First-principles data

When indium on a lattice site complexed with aluminum on a lattice site (InSi–AlSi) in diamond cubic silicon (spin-polarized, total moment 0 μB at charge state 0 and 1 μB at charge state -1) is calculated with DD-r2SCAN (remark: from an extrapolated curve; such barriers missed their lab check, and real ones can be far lower), the classical electron capture barrier at charge 0 from the configuration coordinate diagram is 0.14 eV. When Zn on Hf's site in HfZrO4 (Pc) (net spin 1 μB at charge -1 and 0 μB at charge -2) is calculated with DD-r2SCAN (remark: one charge is never the lowest (negative U); the carrier changes its orbital on the way; such barriers missed their lab check, and real ones can be far lower), the classical electron capture barrier at charge -1 from the configuration coordinate diagram is 2.35 eV and the ΔE_b for e⁻ capture (Marcus), initial charge state -1 is 2.38 eV. We ran HISS on the gallium self-interstitial complexed with a phosphorus-on-nitrogen substitution (Gaᵢ–P_N) in α-gallium nitride (spin-polarized, total moment 1 μB at charge state +2 and 0 μB at charge state +1) (remark: one charge is never the lowest (negative U); such barriers missed their lab check, and real ones can be far lower) and found that its classical electron capture barrier at charge +2 from the configuration coordinate diagram is 0.36 eV, its ΔE_b for e⁻ capture (Marcus), initial charge state +2 is 0.22 eV, its classical hole capture barrier at charge +1 from the configuration coordinate diagram is 0.55 eV and its E_b (Marcus), hole capture, q = +1 is 0.42 eV. We ran HSE06 on hydrogen at an interstitial site complexed with a gallium vacancy (Hᵢ–V_Ga) in monoclinic gallium oxide (on Ga bonded to 4 O at 1.84 Å on average, magnetization 1 μB per cell at charge -1 and 0 μB per cell at charge -2, not the lowest-energy form at charge -1) (remark: the carrier changes its orbital on the way; such barriers missed their lab check, and real ones can be far lower) and found that its classical electron capture barrier at charge -1 from the configuration coordinate diagram is 0.32 eV and its ΔE_b for e⁻ capture (Marcus), initial charge state -1 is 0.43 eV. We ran r2SCAN on hydrogen at an interstitial site complexed with a copper-on-zinc substitution (Hᵢ–Cu_Zn) in wurtzite zinc oxide (spin-polarized, total moment 1 μB at charge state +1 and 0 μB at charge state 0) (remark: such barriers missed their lab check, and real ones can be far lower) and found that its classical electron capture barrier at charge +1 from the configuration coordinate diagram is 0.02 eV, its ΔE_b for e⁻ capture (Marcus), initial charge state +1 is 0.02 eV, its classical hole capture barrier at charge 0 from the configuration coordinate diagram is 0.00 eV and its E_b (Marcus), hole capture, q = 0 is 0.00 eV. When a gold-on-zirconium substitution (AuZr) in baddeleyite (zirconia) (spin-polarized, total moment 0 μB at charge state +1 and 1 μB at charge state 0) is calculated with r2SCAN (remark: one charge is never the lowest (negative U); the carrier changes its orbital on the way; one vibration describes it poorly; from an extrapolated curve; such barriers missed their lab check, and real ones can be far lower), the classical electron capture barrier at charge +1 from the configuration coordinate diagram is 0.00 eV and the ΔE_b for e⁻ capture (Marcus), initial charge state +1 is 0.00 eV. When nitrogen at an interstitial site (Nᵢ) in α-alumina (spin-polarized, total moment 0 μB at charge state +3 and 1 μB at charge state +2) is calculated with DD-r2SCAN (remark: the same atoms are lower as another defect; the carrier changes its orbital on the way; such barriers missed their lab check, and real ones can be far lower), the classical hole capture barrier at charge +2 from the configuration coordinate diagram is 0.05 eV. We ran r2SCAN on an oxygen-on-nitrogen substitution (ON) in wurtzite aluminum nitride (spin-polarized, total moment 1 μB at charge state 0 and 0 μB at charge state -1) (remark: one charge is never the lowest (negative U); one vibration describes it poorly; such barriers missed their lab check, and real ones can be far lower) and found that its classical electron capture barrier at charge 0 from the configuration coordinate diagram is 0.29 eV. We ran r2SCAN on a tungsten-on-hafnium substitution complexed with a silicon-on-hafnium substitution (WHf–SiHf) in m-hafnium oxide (spin-polarized, total moment 1 μB at charge state +3 and 0 μB at charge state +2) (remark: the same atoms are lower as another defect; one charge would lose its carrier to a band; the host also self-traps holes; from an extrapolated curve; such barriers missed their lab check, and real ones can be far lower) and found that its classical hole capture barrier at charge +2 from the configuration coordinate diagram is 0.49 eV and its E_b (Marcus), hole capture, q = +2 is 0.49 eV. We ran DD-r2SCAN on a silicon vacancy complexed with a titanium-on-silicon substitution (VSi–TiSi) in 4H-silicon carbide (hk configuration on Si sites, total magnetic moment 3 μ_B for q = -1 and 2 μ_B for q = -2) (remark: the same atoms are lower as another defect; the spin is unsure; the carrier moves to other atoms on the way, and a lower barrier may exist; from an extrapolated curve; such barriers missed their lab check, and real ones can be far lower) and found that its classical electron capture barrier at charge -1 from the configuration coordinate diagram is 1.45 eV. When a tin-on-silicon substitution complexed with a sulfur-on-oxygen substitution (SnSi–SO) in quartz (silica) (P3₂21) (net magnetization 1 μB (q = +3), 0 μB (q = +2), metastable geometry for q = +3) is calculated with HISS (remark: it has rearranged away from the named sites; one charge is never the lowest (negative U); an unsure charge correction; such barriers missed their lab check, and real ones can be far lower), the classical hole capture barrier at charge +2 from the configuration coordinate diagram is 0.05 eV and the E_b (Marcus), hole capture, q = +2 is 0.05 eV. We ran HISS on an arsenic vacancy complexed with a silicon-on-arsenic substitution (VAs–SiAs) in zincblende gallium arsenide (spin-polarized, total moment 0 μB at charge state +2 and 1 μB at charge state +1) (remark: one charge is never the lowest (negative U); from an extrapolated curve; such barriers missed their lab check, and real ones can be far lower) and found that its classical hole capture barrier at charge +1 from the configuration coordinate diagram is 0.00 eV.